Compound; Space group; Case; Functional; Electron POP scattering rate at 900 K (undoped crystal) [per ps]; n-type Seebeck coefficient S (10¹⁹ cm⁻³, 900 K, AMSET) [μV/K]
As2 Cu1 Li1; Pna2₁; temperature: 900, bands: hse06, carriers: electrons, doping: 19; AMSET without the carriers' screening of phonons (r2SCAN's bands fitted to HSE06's, with spin-orbit coupling); 58.2; -452